Crystal	Symmetry	Case	Theory	Remark	Result
CaCl2-type calcium dibromide	-	+1.2% biaxial strain in the (100) plane	MACE-MPA-0 (machine-learned potential)	-	minimum optical phonon frequency ω_min at the Γ point (imaginary modes negative) 17.75 cm-1
CsKS	No. 216	-	DFT-LDA	-	minimum optical phonon frequency ω_min at the Γ point (imaginary modes negative) 92.66 cm-1
elemental silicon	No. 12	+1.6% biaxial strain in the (001) plane, other dimensions held	r2SCAN meta-GGA	-	minimum optical phonon frequency ω_min at the Γ point (imaginary modes negative) 107.7 cm-1
rock-salt NaF	Fm-3m	+1% uniaxial strain along [110]	vdW-DF-cx	-	minimum optical phonon frequency ω_min at the Γ point (imaginary modes negative) 231.9 cm-1
HfTaC2	No. 115	-	PET-OMat-S (machine-learned potential)	-	minimum optical phonon frequency ω_min at the Γ point (imaginary modes negative) 121.4 cm-1
W4Cu3	No. 42	-	PET-OMat-S (machine-learned potential)	-	minimum optical phonon frequency ω_min at the Γ point (imaginary modes negative) 22.85 cm-1
antiperovskite Cr3GaN	Pm-3m	-2.4% biaxial strain in the (001) plane	DFT (PBE)	-	minimum optical phonon frequency ω_min at the Γ point (imaginary modes negative) 95.31 cm-1
ordered Hf0.5Ti0.5N	No. 123	-	PET-OMat-S (machine-learned potential)	-	minimum optical phonon frequency ω_min at the Γ point (imaginary modes negative) 196.2 cm-1
K2CaZrO4	No. 216	-	MACE-MPA-0 (machine-learned potential)	-	minimum optical phonon frequency ω_min at the Γ point (imaginary modes negative) -143.2 cm-1
Ga4AlNSb4	No. 8	-	PET-MAD-S 1.6 (machine-learned potential)	-	minimum optical phonon frequency ω_min at the Γ point (imaginary modes negative) -103.2 cm-1
rhombohedral elemental bismuth	-	-0.75% biaxial strain in the (0001) plane	PET-MAD-S 1.6 (machine-learned potential)	-	minimum optical phonon frequency ω_min at the Γ point (imaginary modes negative) 89.10 cm-1
InGaPSb	No. 25	-2.4% biaxial strain in the (001) plane	PW91	-	minimum optical phonon frequency ω_min at the Γ point (imaginary modes negative) 48.72 cm-1
HfZr2TiO8	No. 21	+4.5% shear strain between [010] and [100]	DFT (PBEsol)	-	minimum optical phonon frequency ω_min at the Γ point (imaginary modes negative) 90.24 cm-1; average ε∞ 4.878; long-wavelength refractive index n∞ averaged over polarisation directions 2.208
SrMgFeH6	F-43m	on the lattice of BaMgFeH6	DFT (PBEsol)	doubtful	minimum optical phonon frequency ω_min at the Γ point (imaginary modes negative) 74.24 cm-1
anatase TiO2	I41/amd	+3% biaxial strain in the (001) plane, other dimensions held	PET-MAD-S 1.6 (machine-learned potential)	-	minimum optical phonon frequency ω_min at the Γ point (imaginary modes negative) -83.61 cm-1
Ag3AuCl4	No. 139	-	GFN1-xTB (tight binding)	doubtful: it relaxed to a cell whose proportions differ from the given one's by over 8%	minimum optical phonon frequency ω_min at the Γ point (imaginary modes negative) 18.78 cm-1
α-SnO	P4/nmm	-2.25% biaxial strain in the (001) plane	PBE+rVV10L	-	minimum optical phonon frequency ω_min at the Γ point (imaginary modes negative) 113.9 cm-1
YCd4SbO4	No. 123	-	SevenNet-l3i5 (machine-learned potential)	-	minimum optical phonon frequency ω_min at the Γ point (imaginary modes negative) 32.62 cm-1
ordered Sn0.2Si0.8C	No. 156	-	PET-OMat-S (machine-learned potential)	-	minimum optical phonon frequency ω_min at the Γ point (imaginary modes negative) 107.8 cm-1
CuScF4	No. 166	-	SevenNet-0 (machine-learned potential)	-	minimum optical phonon frequency ω_min at the Γ point (imaginary modes negative) -41.72 cm-1
NiAg	R-3m	-	DFT-LDA	-	minimum optical phonon frequency ω_min at the Γ point (imaginary modes negative) 114.8 cm-1
CdZrCSe	P3m1	-2% uniaxial strain along [0001]	DFT (PBE)	-	minimum optical phonon frequency ω_min at the Γ point (imaginary modes negative) 74.11 cm-1
Hg3CdS2Te2	No. 123	-	PET-MAD-S 1.6 (machine-learned potential)	-	minimum optical phonon frequency ω_min at the Γ point (imaginary modes negative) -33.92 cm-1
Si2C3	No. 119	+2.4% uniaxial strain along [001]	DFT (PBEsol)	-	minimum optical phonon frequency ω_min at the Γ point (imaginary modes negative) 219.3 cm-1